Relaxed structures from a DFT study of N on O's site next to Ti on Zr's site in ZrO2 (P21/c); at a 3-fold site of O

They can include metastable forms, forms that only their symmetry keeps from distorting, and reference structures, such as a clean host or a free molecule. Many lattices were held, and may come from another functional. Learned potentials proposed many of the starting structures, and made any amorphous part.

A supercell with the defect (1 N, 47 O, 1 Ti and 23 Zr atoms, charge +2, net moment 1 μB), relaxed in r2SCAN:
72
Lattice="-6.0151 5.2249 5.2704 -6.0151 -5.2249 5.2704 3.43 0 10.5114" pbc="T T T"
O -3.437 0.794 3.311
Zr -1.706 -0.158 3.836
Zr -4.65 2.374 4.137
Zr -4.644 -2.812 4.159
O -2.927 -1.72 4.396
O -1.079 1.271 5.171
O -5.773 -1.265 5.367
O -0.618 -1.267 5.413
O -5.839 3.867 5.367
O -3.907 -3.533 6.044
O -3.876 1.644 5.977
Zr -2.203 -2.413 6.361
Ti -7.203 2.618 6.388
Zr -2.201 2.827 6.377
Zr -5.091 0.196 6.775
Zr 0.059 0.209 6.844
O -3.394 -0.917 7.092
O -6.675 1.347 7.734
O -6.715 -3.917 7.782
O -1.511 1.33 7.779
O -6.205 -1.353 8.015
O -1.072 -1.357 8.046
O -6.399 3.853 7.968
O -4.359 -4.329 8.647
O -4.34 0.938 8.647
O -9.491 0.882 8.698
O 0.876 0.971 8.663
Zr -7.779 -0.238 9.013
Zr -2.657 -0.217 8.989
Zr 2.618 -0.145 8.973
Zr -5.529 -2.837 9.42
Zr -5.557 2.399 9.422
O -8.971 -1.74 9.728
O -3.86 -1.704 9.747
O -3.906 3.593 9.805
O 1.081 -1.335 10.14
O -7.11 1.272 10.393
O -1.989 1.292 10.396
O -1.554 -1.261 10.637
O -6.65 -1.279 10.666
O -4.721 -3.601 11.29
O -4.76 1.677 11.278
O 0.363 1.723 11.302
N 0.984 -1.033 11.474
Zr -3.09 -2.386 11.641
Zr -3.086 2.857 11.638
Zr -11.159 0.188 12.05
Zr -0.919 0.268 11.968
Zr -5.977 0.233 12.051
O -9.481 -0.974 12.401
O -4.289 -0.915 12.399
O -4.356 4.157 12.602
O -2.383 -3.894 13.038
O -7.556 1.334 13.045
O -2.394 1.367 13.038
O -1.905 -1.329 13.247
O -7.098 -1.328 13.288
O -1.882 3.914 13.262
O -5.164 1.015 13.945
Zr -8.665 -0.226 14.265
Zr -3.498 -0.221 14.258
Zr -6.4 -2.812 14.681
Zr -6.458 2.383 14.695
O -4.71 -1.669 15.014
O -2.805 -3.952 15.677
O -7.908 1.29 15.678
O -2.85 1.304 15.666
O -7.535 -1.255 15.915
O -5.484 1.755 16.605
Zr -3.918 -2.397 16.885
Zr -6.775 0.222 17.315
O -5.103 -0.898 17.621

A supercell with the defect (1 N, 47 O, 1 Ti and 23 Zr atoms, charge +2, net moment 1 μB), relaxed in HSE06:
72
Lattice="-6.0151 5.2249 5.2704 -6.0151 -5.2249 5.2704 3.43 0 10.5114" pbc="T T T"
O -3.428 0.799 3.298
Zr -1.708 -0.156 3.844
Zr -4.648 2.378 4.14
Zr -4.638 -2.813 4.164
O -2.937 -1.704 4.418
O -1.069 1.275 5.167
O -5.785 -1.267 5.377
O -0.63 -1.265 5.42
O -5.849 3.864 5.373
O -3.897 -3.546 6.031
O -3.867 1.632 5.963
Zr -2.204 -2.412 6.361
Ti -7.205 2.61 6.378
Zr -2.206 2.829 6.378
Zr -5.082 0.196 6.776
Zr 0.063 0.213 6.846
O -3.401 -0.932 7.112
O -6.661 1.35 7.72
O -6.701 -3.914 7.781
O -1.501 1.329 7.776
O -6.216 -1.35 8.023
O -6.42 3.853 7.975
O -1.079 -1.359 8.054
O -4.351 -4.318 8.637
O -4.332 0.947 8.634
O -9.48 0.902 8.678
O 0.881 0.978 8.651
Zr -7.785 -0.24 9.012
Zr -2.658 -0.221 8.99
Zr 2.617 -0.139 8.967
Zr -5.522 -2.836 9.423
Zr -5.553 2.396 9.421
O -8.983 -1.724 9.747
O -3.867 -1.691 9.764
O -3.913 3.597 9.814
O 1.082 -1.347 10.139
O -7.098 1.274 10.385
O -1.976 1.29 10.393
O -1.562 -1.262 10.645
O -6.664 -1.277 10.673
O -4.719 -3.6 11.281
O -4.756 1.67 11.265
O 0.37 1.713 11.287
N 0.979 -1.056 11.457
Zr -3.095 -2.383 11.641
Zr -3.093 2.857 11.635
Zr -0.916 0.273 11.968
Zr -11.156 0.192 12.053
Zr -5.973 0.234 12.051
O -9.492 -0.987 12.419
O -4.296 -0.924 12.413
O -4.348 4.17 12.596
O -2.374 -3.895 13.036
O -7.546 1.331 13.039
O -2.381 1.371 13.032
O -7.11 -1.33 13.293
O -1.917 -1.328 13.255
O -1.892 3.918 13.27
O -5.162 1.018 13.928
Zr -8.674 -0.233 14.264
Zr -3.504 -0.223 14.257
Zr -6.395 -2.812 14.683
Zr -6.461 2.371 14.695
O -4.717 -1.657 15.031
O -2.793 -3.953 15.674
O -7.902 1.287 15.675
O -2.838 1.304 15.658
O -7.548 -1.258 15.92
O -5.474 1.733 16.581
Zr -3.922 -2.394 16.887
Zr -6.774 0.221 17.318
O -5.116 -0.916 17.642

A supercell with the defect (1 N, 47 O, 1 Ti and 23 Zr atoms, charge +2, net moment 1 μB), relaxed in PBEsol:
72
Lattice="-6.0151 5.2249 5.2704 -6.0151 -5.2249 5.2704 3.43 0 10.5114" pbc="T T T"
O -3.434 0.791 3.309
Zr -1.701 -0.16 3.839
Zr -4.65 2.364 4.135
Zr -4.643 -2.816 4.163
O -2.931 -1.714 4.408
O -1.075 1.271 5.174
O -5.776 -1.263 5.368
O -0.618 -1.265 5.413
O -5.841 3.871 5.367
O -3.905 -3.532 6.044
O -3.874 1.647 5.977
Zr -2.202 -2.403 6.36
Ti -7.2 2.632 6.385
Zr -2.2 2.835 6.377
Zr -5.095 0.206 6.774
Zr 0.059 0.215 6.844
O -3.399 -0.917 7.097
O -6.672 1.349 7.735
O -6.711 -3.912 7.786
O -1.506 1.331 7.78
O -6.207 -1.353 8.016
O -1.073 -1.36 8.042
O -6.405 3.854 7.97
O -4.358 -4.331 8.649
O -4.339 0.937 8.647
O -9.484 0.888 8.693
O 0.878 0.963 8.666
Zr -7.776 -0.244 9.012
Zr -2.655 -0.223 8.986
Zr 2.627 -0.147 8.967
Zr -5.529 -2.842 9.422
Zr -5.561 2.389 9.423
O -8.974 -1.74 9.73
O -3.861 -1.703 9.75
O -3.906 3.584 9.802
O 1.079 -1.345 10.14
O -7.109 1.271 10.395
O -1.985 1.288 10.396
O -1.554 -1.264 10.633
O -6.654 -1.276 10.666
O -4.723 -3.591 11.294
O -4.76 1.68 11.279
O 0.37 1.718 11.301
N 0.976 -1.041 11.462
Zr -3.09 -2.377 11.641
Zr -3.082 2.86 11.638
Zr -0.916 0.266 11.964
Zr -11.162 0.197 12.052
Zr -5.983 0.241 12.052
O -9.484 -0.972 12.403
O -4.293 -0.913 12.4
O -4.348 4.169 12.593
O -2.38 -3.894 13.041
O -7.558 1.334 13.046
O -2.391 1.367 13.036
O -1.91 -1.33 13.247
O -7.101 -1.331 13.288
O -1.88 3.911 13.263
O -5.166 1.01 13.942
Zr -8.666 -0.237 14.265
Zr -3.498 -0.225 14.255
Zr -6.399 -2.82 14.684
Zr -6.47 2.37 14.692
O -4.711 -1.671 15.016
O -2.801 -3.951 15.678
O -7.915 1.284 15.681
O -2.846 1.302 15.663
O -7.536 -1.256 15.915
O -5.487 1.749 16.595
Zr -3.914 -2.389 16.885
Zr -6.775 0.23 17.315
O -5.106 -0.9 17.623

A supercell with the defect (1 N, 47 O, 1 Ti and 23 Zr atoms, charge +2, net moment 1 μB), relaxed in RPBE:
72
Lattice="-6.0151 5.2249 5.2704 -6.0151 -5.2249 5.2704 3.43 0 10.5114" pbc="T T T"
O -3.445 0.783 3.325
Zr -1.705 -0.163 3.833
Zr -4.65 2.369 4.135
Zr -4.641 -2.815 4.155
O -2.914 -1.737 4.374
O -1.087 1.267 5.175
O -5.761 -1.261 5.362
O -0.608 -1.268 5.412
O -5.826 3.874 5.359
O -3.881 1.655 5.987
O -3.91 -3.522 6.055
Zr -2.2 -2.409 6.362
Ti -7.207 2.634 6.397
Zr -2.198 2.83 6.376
Zr -5.096 0.205 6.773
Zr 0.059 0.21 6.845
O -3.389 -0.905 7.074
O -6.686 1.348 7.746
O -6.726 -3.915 7.782
O -1.515 1.332 7.78
O -6.193 -1.356 8.01
O -1.066 -1.358 8.045
O -6.386 3.855 7.966
O -4.362 -4.334 8.652
O -9.5 0.864 8.714
O -4.34 0.939 8.653
O 0.879 0.97 8.67
Zr -7.774 -0.241 9.013
Zr -2.659 -0.221 8.988
Zr 2.628 -0.148 8.97
Zr -5.533 -2.844 9.417
Zr -5.56 2.396 9.423
O -8.959 -1.757 9.707
O -3.86 -1.71 9.734
O -3.908 3.594 9.8
O 1.078 -1.323 10.15
O -7.118 1.269 10.399
O -1.998 1.29 10.395
O -1.552 -1.262 10.635
O -6.639 -1.278 10.665
O -4.718 -3.606 11.293
O -4.758 1.674 11.283
O 0.358 1.732 11.319
N 0.981 -1.017 11.487
Zr -3.091 -2.383 11.64
Zr -3.083 2.858 11.639
Zr -11.16 0.193 12.045
Zr -0.92 0.266 11.969
Zr -5.98 0.237 12.051
O -9.477 -0.968 12.387
O -4.29 -0.914 12.391
O -4.361 4.145 12.61
O -2.389 -3.894 13.036
O -7.565 1.336 13.047
O -2.404 1.367 13.04
O -1.896 -1.332 13.244
O -7.09 -1.329 13.287
O -1.871 3.909 13.256
O -5.162 1.018 13.956
Zr -8.664 -0.23 14.265
Zr -3.494 -0.224 14.26
Zr -6.401 -2.817 14.681
Zr -6.464 2.379 14.695
O -4.708 -1.673 15.004
O -2.812 -3.948 15.677
O -7.92 1.287 15.678
O -2.861 1.305 15.668
O -7.527 -1.255 15.912
O -5.498 1.767 16.621
Zr -3.913 -2.392 16.884
Zr -6.776 0.224 17.311
O -5.091 -0.882 17.602
